compound; symmetry; method; net magnetization [μB per atom]
rhombohedral Sr2NiSbO6; No. 148; DFT (r2SCAN); 0.10
monoclinic BaAgFe4O8; No. 12; r2SCAN+U; 0.07